Simulation summary

## MgPdAl intermetallic [Imma, #74]
r²SCAN results
field gradient Vzz (Mg): -0.58 ×10²¹ V/m²
field gradient's asymmetry (Mg): 0.99
quadrupole coupling size (Mg): 2.79 MHz
highest NQR line (Mg): 0.739 MHz
field gradient Vzz (Pd): -8.28 ×10²¹ V/m²
field gradient's asymmetry (Pd): 0.02

## Lu3PO3 [C2/m]
r²SCAN results
formation energy: -3.16 eV per atom

## MnFe intermetallic [Pmmn, #59]
r²SCAN results
remark: metallic, and in good metals electrons carry most of the heat
bulk over shear modulus: 1.47
longitudinal sound speed: 5.59 km/s
transverse sound speed: 3.34 km/s
mean sound speed: 3.69 km/s
Debye temperature: 473 K
minimum lattice thermal conductivity: 1.3 W/(m K)

## Zr5In3B [P63/mcm]
r²SCAN results
shear modulus: 65.7 GPa
Young's modulus: 162 GPa
Poisson ratio: 0.23
density: 7.23 g/cm³
hydrostatic bulk modulus: 101 GPa
universal anisotropy index: 0.04

## Hf₂PdGa intermetallic [P4/mmm, #123]
r²SCAN results
absorption of a small sphere in water (400 to 700 nm): 16 μm²/μm³
absorption of a small sphere in water (700 to 1350 nm): 5.5 μm²/μm³

## CoFeAlO4 [P4122]
r2SCAN+U results
field gradient Vzz (Co): 0.89 ×10²¹ V/m²
field gradient's asymmetry (Co): 0.85
quadrupole coupling size (Co): 9.05 MHz
highest NQR line (Co): 1.79 MHz
field gradient Vzz (Fe): -3.52 ×10²¹ V/m²
field gradient's asymmetry (Fe): 0.21

## La₃Mg₂Ga intermetallic [Cmmm, #65]
r²SCAN results
formation energy: -0.29 eV per atom

## TaFe₄Pd intermetallic [F4̄3m, #216]
r²SCAN results
absorption of a small sphere in water (400 to 700 nm): 14 μm²/μm³
absorption of a small sphere in water (700 to 1350 nm): 3.7 μm²/μm³

## SrAg2PbCl8 [P-1]
r2SCAN+rVV10 results
volume: 26.2 Å³ per atom

## thallium tin telluride Tl₂SnTe₅ [I4/mcm, #140]
r2SCAN+rVV10 results
states at the Fermi level: 0.021 per eV per atom

## C₁₆H₁₅ClN₂O₂S [P1̄, #2]
r2SCAN+rVV10 results
calculated least direct gap: 3.41 eV

## lanthanum gallium vanadium oxide LaGaV₂O₈ [P3̄m1, #164]
r2SCAN shifted to the HSE06 gap results
refractive index at long wavelengths: 1.98
electronic permittivity: 3.93
refractive index at 589 nm: 2.03
birefringence at long wavelengths: 0.030
birefringence at 589 nm: 0.026
Abbe number: 29